Formula & Symmetry & System & Functional & Result \\
\hline
α-anhydrous cadmium sulfate & - & under 8 GPa pressure & HSE06 & calculated band gap 5.66 eV \\
Sn4SSe2Te & C2/m & - & r²SCAN & density 5.929 g/cm³; mean distance to the nearest neighbour 2.967 Å; lattice constant a 14.29 Å; lattice constant b 4.283 Å; lattice constant c 7.347 Å; β of the conventional cell 99.27 ° \\
Cd2Mg4S5O & Cm & - & HSE06 & calculated band gap 2.27 eV \\
Y3Sc2GaN6 & P4/mmm & - & HSE12 & volume 12.8 Å³ per atom \\